DFT results

When an N dangling bond (backed by three Ga) near the interface of Al₂O₃ on Al₀.₂₅Ga₀.₇₅N(0001) (1.0 Å into the Al0.25Ga0.75N from interface 2, the N face, (000-1), of Al0.25Ga0.75N against Al2O3, total charge +1, reaction: among the atoms of N-H + H on an anion, a step that breaks N-H and O-H and forms N-H and O-H) is calculated with HSE (remark: one path at one site in one model; a more direct path may be much lower; a higher saddle may be missing; more than one step, with one saddle converged; not checked against measurements), the E_a (forward) is 2.23 eV and the reverse energy barrier is 2.23 eV.

When the reaction SiH2Cl2(g) → SiHCl2* + H* (dissociative adsorption) at facing atoms of two dimer rows (bare Si and bare Si) on clean Si(001)-2×1 (2.36 nm² cell) is calculated with HSE06-D3(BJ)//r2SCAN+rVV10 (remark: not checked against measurements), the adsorption energy prior to reaction, negative for binding is -0.62 eV.

We ran binary-encounter-Bethe (BEB) theory on Hartree-Fock orbitals with an ωB97M-V threshold on gaseous Te(tBu)F (name: (tert-butyl)fluorotellurium) (remark: not checked against measurements) and found that its total electron ionization cross section at 10 eV is 0.573 Å², its total electron ionization cross section at 12 eV is 1.34 Å², its total electron ionization cross section at 15 eV is 2.65 Å², its total electron ionization cross section at 20 eV is 5.87 Å², its total electron ionization cross section at 30 eV is 10.8 Å² and its total electron ionization cross section at 50 eV is 14.9 Å².

We ran HSE on the point defect Moᵢ in ScAl₇N₈ (Cm) (chemically ordered alloy, elemental reservoirs (Δμ_i = 0 for all species)) (remark: a lower state may be missing; a hybrid suits this metal reservoir poorly; not checked against measurements) and found that its defect formation energy E^f for a mid-gap Fermi level is 6.71 eV, its most stable charge state with the Fermi level at midgap is 2 e, its formation energy in the +4 charge state with the Fermi level at the valence band maximum is -1.45 eV, its formation energy in the +3 charge state with the Fermi level at the valence band maximum is -0.58 eV, its formation energy in the +2 charge state with the Fermi level at the valence band maximum is 1.34 eV and its formation energy in the +1 charge state with the Fermi level at the valence band maximum is 4.08 eV.

When V_{O}–V_{O} in alpha-quartz germania (P3₁21) (charge state +1, total spin 1/2, approximate point group C1) is calculated with HSE (remark: this charge is never the stable one), the integrated spin density summed over all Ge sites is 0.70 electrons and the integrated spin density summed over all O sites is 0.30 electrons.

We ran r2SCAN-D4//ωB97X-D3(BJ) on gaseous PdMe (name: methylpalladium) (remark: not checked against measurements) and found that its IP_vert is 8.15 eV, its adiabatic ionization potential is 8.05 eV, its E(neutral) − E(anion) with both at the neutral equilibrium geometry is 1.17 eV, its AEA is 1.20 eV and its vertical electron detachment energy of the anion is 1.18 eV.

When Hf₀.₅Zr₀.₅O₂ (polar orthorhombic Pca2₁) doped with Ga on 6.25% of the cation sublattice and charge-balanced by vacancies on 1.56% of O sites (in-plane lattice fixed to the polar phase's (001) plane at +1% biaxial strain, most stable orientation of this phase, one Hf₁₅Zr₁₅Ga₂O₆₃ special quasirandom structure) is calculated with HSE06 on r2SCAN+rVV10 geometries (remark: not checked against measurements), the theoretical E_g (counting any defect levels) is 5.1 eV.

We ran ωB97X-D3(BJ) on gaseous Mo(NtBu)(NMe2)⁺ (triplet, cation of: (tert-butylimido)(dimethylamido)molybdenum) (remark: a ground state's spin is unsure) and found that its E_ZPE is 5.713 eV.